DFT results

Within DFT (PBEsol), AlIn2N3 (P3m1) is found to have a length of lattice vector a of 3.377 Å and a unit-cell parameter c of 8.366 Å.
Within DFT (PBE), the (1 1 0) facet of rock-salt NZr (Fm-3m) (9.6 Å slab) is found to have an electronic density of states near the Fermi level (within about 0.2 eV) of 0.355 states/eV per atom.
Hg(Al) in Cr3Si-type AlMo3 (1 out of 8) was studied in PET-OMAD-S (machine-learned potential), where its ΔE_sub equals 2.1 eV.
AgAuMg2 (Fm-3m) was studied in PET-MAD-S 1.6 (machine-learned potential), where its V/N equals 18 A^3/atom.
Within PET-MAD-S 1.6 (machine-learned potential), Cd2TeS (P-4m2) is found to have a highest zone-center phonon frequency of the computed cell of 247.2 cm⁻¹ and an alloy formation enthalpy from the F-43m parent compounds CdTe and CdS of 38.59 meV/atom.
The (0 1 0) facet of ordered Mg0.75Zn0.25O (C2/m) (7.5 Å slab) was studied in DFT (PBEsol), where its electron affinity equals 3.3 eV.
Within DFT (PBEsol), the (0 1 0) facet of CsI3 (Pnma) (10.2 Å slab) is found to have an ionisation energy of 5.6 eV.
Within MACE-MPA-0 (machine-learned potential), the (0 0 1) facet of rock-salt PbS (Fm-3m) (11.7 Å slab) is found to have a surface energy σ of 0.1 J m⁻².
Within MACE-MPA-0 (machine-learned potential), NbWC (P3m1) is found to have a formation energy per atom of -0.3 eV atom⁻¹.
Within DFT-LDA, the (010) surface of CaC2-II (C2/c) (8.2 Å film) is found to have an electron affinity of 3.4 eV.
Neutral In(P) (next to 2 Al, 1 Ga and 1 In) in AlGaInP3 (Cm) (biaxially strained by +1.6% in the (100) plane (ordered-cell indices), supercell of 36 atoms) was studied in r2SCAN meta-GGA, where its maximum local spin moment equals 0.335 μ_B.
The (1 1 0) facet of B2 AlPd (Pm-3m) (8.6 Å slab) was studied in DFT (PBEsol), where its surface energy σ equals 1.4 J m⁻².
The (110) surface of KNaGeF6 (F-43m) (11.7 Å film) was studied in HSE06@PBE, where its electron affinity equals 2.6 eV.
ordered Cd2Sn0.5Si0.5O4 (F-43m) was studied in SevenNet-l3i5 (machine-learned potential), where its G_VRH equals 32.48 GPa, its polycrystalline Young's modulus (Hill) equals 90.05 GPa, its highest zone-center phonon frequency of the computed cell equals 732.6 cm⁻¹, its alloy formation enthalpy from the Fd-3m parent compounds Cd2SnO4 and Cd2SiO4 equals 10.98 meV/atom, its Poisson's ratio (Hill) equals 0.386 and its longitudinal wave velocity of the polycrystalline aggregate equals 5.228 km/s.
ordered Ga0.5Al0.5N (Pmn2_1) was studied in GLLB-SC, where its calculated bandgap energy equals 4.4 eV.
Within r2SCAN meta-GGA, a neutral Ga vacancy (site 3 of 4) in Ga2AlAsSb2 (Cm) (36-atom cell, from the pure elements) (remark: doubtful: it includes the strain energy of another functional's geometry) is found to have a formation enthalpy of 2.8 eV.
Within DFT (PBE), the (0 0 1) facet of Nb2Ta (Fmmm) (21.1 Å slab) is found to have a calculated bandgap energy of 0.0 eV.
The (0001) facet of α-Ga2O3 (9.0 Å slab) was studied in DFT (PBEsol), where its average distance from each atom to its closest neighbor equals 1.879 Å, its film thickness measured between the outermost atomic centers equals 6.853 Å and its minimum distance between any two atoms equals 1.780 Å.
The (11-20) surface of Mg3ZnS4 (R-3m) (3.6 Å film) was studied in DFT (PBEsol), where its average distance from each atom to its closest neighbor equals 2.391 Å, its film thickness measured between the outermost atomic centers equals 2.253 Å and its minimum distance between any two atoms equals 2.316 Å.
Neutral Vac(Zr) (site 1 of 2) in ordered Hf0.25Zr0.5Ti0.25O2 (Pm) (24-atom cell, chemical potentials of the pure elements) was studied in DFT (PBE) (remark: doubtful), where its formation enthalpy equals 16.2 eV.
Within r2SCAN meta-GGA, Li7Sn2 (Cmmm) is found to have an electronic density of states near the Fermi level (within about 0.4 eV) of 0.142 states/eV per atom.
Within PW91, neutral Vac(As) (3-fold site) in a sheet of As2Se3 (selenium-rich, 30 atoms/cell) (remark: doubtful: it includes the strain energy of another functional's geometry) is found to have a formation enthalpy of 1.4 eV.
Within HSE06@PBE, N substituting for O (site 2 of 3) in In2Si2O7 (C2/m) (14.3% N) (remark: doubtful) is found to have a calculated width of the largest electronic gap close to E_F of 2.219 eV.
Within DFT (PBEsol), a (101)-oriented film of Si2W (≈9 Å thick, Si → Ge substitution at the outermost Si sites) is found to have an average distance from each atom to its closest neighbor of 2.570 Å, a thickness between the outermost atoms of 7.992 Å and a nearest-neighbor distance between a substituted site and the rest of the film of 2.628 Å.
Within DFT (PBE), CoSiTi (P-62m) is found to have a length of lattice vector a of 6.022 Å and a unit-cell parameter c of 3.713 Å.
Within PBEsol+D3(BJ), ordered LuSe0.25S0.75 (Pm-3m) is found to have an electronic density of states near the Fermi level (within about 0.4 eV) of 0.412 states/eV per atom.
Hg2O4Te (P2/c) was studied in r2SCAN+D3(BJ), where its mass per unit volume equals 7.502 g/cm^3, its average distance from each atom to its closest neighbor equals 1.961 Å, its length of lattice vector a equals 6.539 Å, its unit cell dimension b equals 4.943 Å, its unit-cell parameter c equals 8.119 Å and its β angle of the conventional unit cell equals 90.37 deg.
Within DFT (PBE), Cd substituting for Sb in Pt2Bi3Sb (R-3) (1 in 4) is found to have an electronic density of states near the Fermi level (within about 0.4 eV) of 0.415 states/eV per atom.
Within DFT (PBE), the (1 0 0) facet of Cl2Fe (P4_2/mnm) (14.8 Å slab) (remark: not the ground state; doubtful) is found to have an electronic density of states near the Fermi level (within about 0.2 eV) of 0.995 states/eV per atom.
Bi(Te) (site 3 of 3) in ordered RbTe0.5S0.5 (P3) (1 out of 9) was studied in DFT-LDA (remark: doubtful: it includes the strain energy of another functional's geometry), where its ΔE_sub equals 1.6 eV.
Within MACE-MPA-0 (machine-learned potential), Ge8TiV2W (C222) is found to have a V/N of 15 A^3/atom.
Within DFT (PBEsol), the (1 1 0) facet of IrLaP (I4_1md) (7.3 Å slab) is found to have a work function of 3.5 eV.